DFT results

Crystal; Symmetry; Case; Method; Remark; Result
AuCu3; P-6m2, no. 187; neutral antisite gold on the copper sublattice (Au(Cu)) (next to 12 Cu), 36-atom cell, Au-rich; PET-OMAD-S (machine-learned potential); -; energy of formation -0.3 eV
In3GaAlSb5; Pm; -; r²SCAN; -; "mean separation ⟨d⟩ between gallium and its 4 closest neighbors 2.691 angstrom; mean separation ⟨d⟩ between indium and its 4 closest neighbors 2.816 angstrom"
HfSiTe4 (110) surface; Cmc21, no. 36; 3.8 Å film; GGA-PBE; -; calculated VBM–CBM gap 1.4 eV
B2 YAu (110) surface; Pm-3m, no. 221; 12.7 Å film; GGA-PBE; -; work function φ 3.3 eV
ordered Cd0.5Zn0.5O (11-20) surface; R3m, no. 160; 3.4 Å film; GGA-PBE; -; calculated minimum direct band gap 1.778 eV
ordered MgI1.75Br0.25; P3m1, no. 156; -; PBE+D3(BJ); -; "mean high-frequency relative permittivity 4.236; orientationally averaged refractive index in the long-wavelength limit 2.058; optical anisotropy Δn (n_e − n_o) -0.114"
AlInGaPSb2; C2221; -; r²SCAN+rVV10; doubtful: it includes the strain energy of another functional's geometry; formation energy per atom -0.3 eV atom⁻¹
monoclinic HfO2; P21/c; neutral H interstitial, 24-atom cell, O-rich; SevenNet-0+D3(BJ) (machine-learned potential); -; energy of formation 1.5 eV
HfSSe; R3m, no. 160; ultrathin sheet, 1 layer; GGA-PBEsol; -; ionisation energy 6.7 eV
NbC; I4/mmm; under +1.6% of biaxial strain in the (001) plane; BLYP; -; near-Fermi-level density of states (DOS, window half-width ≈ 0.4 eV) 0.399 states/eV per atom
NbVC; P3m1, no. 156; -; GGA-PBEsol; -; near-Fermi-level density of states (DOS, window half-width ≈ 0.4 eV) 0.647 states/eV per atom
ordered GaP0.6As0.4 (11-20) surface; R3m, no. 160; 4.0 Å film; r²SCAN+D4; -; ionisation energy 5.7 eV
ordered Mg0.25Cd0.25Zn0.5Te; Cm, no. 8; -; SevenNet-l3i5 (machine-learned potential); -; volume 32 Å³/atom
ordered InSe0.5S0.5; P63mc, no. 186; ultrathin sheet, 2 layers; PBE+D3(BJ); -; calculated VBM–CBM gap 1.2 eV
ordered ZnS0.2Se0.4Te0.4 (11-20) surface; R3m, no. 160; 6.2 Å film; GGA-PBE; -; ionisation energy 5.5 eV
Co3Ga; P63/mmc; -; GGA-PBE; -; calculated VBM–CBM gap 0.0 eV